When a lithium atom occupying a niobium lattice site (Li_Nb) in A15 Nb3Pt (space group Pm-3n) (1 of 24 replaced) is calculated with r2SCAN, the cell length a is 5.159 Å, the average nearest-neighbor distance at the 14-coordinate dopant site is 2.979 Å and the relative variation of the volume per atom is -0.724 %.

When Sc4Ge2O (space group I4/mmm) is calculated with r2SCAN, the cell length a is 4.150 Å, the c lattice constant is 14.71 Å, the mass per unit volume is 4.471 g cm⁻³, the mean nearest-neighbour distance is 2.407 Å and the min. internuclear distance is 2.075 Å.

We ran HSE06 on C substituting for Si in high-pressure clinoenstatite (MgSiO3) (space group C2/c) (1 in 8) and found that its cell length a is 9.380 Å, its unit-cell edge length b is 8.824 Å, its c lattice constant is 4.969 Å, its average nearest-neighbor distance at the 4-coordinate dopant site is 1.413 Å and its relative variation of the volume per atom is -1.886 %.

We ran r2SCAN on an antimony atom occupying a selenium lattice site (Sb_Se) (site 4 of 4) in 4M-YSeF (1 of 16 replaced) and found that its cell length a is 10.05 Å, its unit-cell edge length b is 4.086 Å, its c lattice constant is 13.04 Å, its average nearest-neighbor distance at the 5-coordinate dopant site is 3.089 Å and its relative variation of the volume per atom is 1.072 %.

When tetradymite-type Sb2SeTe2 (space group R-3m) is calculated with r2SCAN+D3(BJ), the cell length a is 4.194 Å and the c lattice constant is 30.61 Å. In the lab, Sb2SeTe2 (R-3m) shows a = 4.188, c = 29.937 Å (tetradymite type).

When a gallium atom occupying an aluminum lattice site (Ga_Al) (site 2 of 3) in Pt2NiAl3 (space group R3m) (doped with 4.76% gallium) is calculated with r2SCAN, the cell length a is 4.048 Å, the c lattice constant is 20.87 Å, the average nearest-neighbor distance at the 10-coordinate dopant site is 2.764 Å and the relative variation of the volume per atom is 0.035 %.

When a calcium atom occupying a lanthanum lattice site (Ca_La) (19-fold site) in La2Ti2SiO9 (space group C2/m) (1 of 4 replaced) is calculated with PBEsol, the cell length a is 16.98 Å, the unit-cell edge length b is 5.718 Å, the c lattice constant is 7.620 Å, the average distance from the dopant site to its nearest neighbor is 2.218 Å and the relative variation of the volume per atom is -0.561 %.

When Sc3ZnGa2 (space group P-3m1) is calculated with r2SCAN, the cell length a is 4.716 Å and the c lattice constant is 11.56 Å.

We ran r2SCAN on a nickel atom occupying a tungsten lattice site (Ni_W) in D019 WIr3 (1 of 6 replaced) and found that its cell length a is 5.491 Å, its c lattice constant is 4.388 Å, its average nearest-neighbor distance at the 12-coordinate dopant site is 2.735 Å and its relative variation of the volume per atom is -0.813 %.

We ran r2SCAN on a zirconium atom occupying a copper lattice site (Zr_Cu) in wurtz-stannite Cu2CdSiS4 (doped with 12.5% zirconium) and found that its cell length a is 7.787 Å, its unit-cell edge length b is 6.497 Å, its c lattice constant is 6.208 Å, its average nearest-neighbor distance at the 4-coordinate dopant site is 2.600 Å and its relative variation of the volume per atom is 2.642 %.

We ran r2SCAN on a chlorine atom occupying a tellurium lattice site (Cl_Te) (next to 2 Be and 2 Zn) in BeZn3Te4 (space group P-4m2) (1 of 16 replaced) and found that its cell length a is 4.222 Å, its c lattice constant is 12.11 Å, its average nearest-neighbor distance at the 4-coordinate dopant site is 2.594 Å and its relative variation of the volume per atom is -0.257 %.

When a Rb-for-K substitution in KFeO2 (space group I-42d, tetragonal) (1 out of 8) is calculated with HSE06, the cell length a is 5.644 Å, the c lattice constant is 8.077 Å, the average nearest-neighbor distance at the 4-coordinate dopant site is 2.804 Å and the relative variation of the volume per atom is 0.933 %.

We ran r2SCAN on YPb2SbO6 (space group C2/m) and found that its cell length a is 10.04 Å, its unit-cell edge length b is 5.854 Å and its c lattice constant is 5.953 Å.

When KGaSe2 (space group C2/c) is calculated with HSE06, the cell length a is 8.595 Å, the unit-cell edge length b is 10.82 Å and the c lattice constant is 6.316 Å.

We ran r2SCAN on Cd substituting for Tl (6-fold site) in Nb2Tl5S4Br9 (space group C2/m) (1 in 10) and found that its cell length a is 12.14 Å, its unit-cell edge length b is 16.50 Å, its c lattice constant is 7.312 Å, its average nearest-neighbor distance at the 6-coordinate dopant site is 2.863 Å and its relative variation of the volume per atom is -2.123 %.

We ran r2SCAN+D3(BJ) on Bi substituting for Nb in 1T-NbTe2 (space group P-3m1) (25% Bi) and found that its cell length a is 3.931 Å, its c lattice constant is 6.613 Å, its average nearest-neighbor distance at the 6-coordinate dopant site is 3.004 Å and its relative variation of the volume per atom is 9.510 %.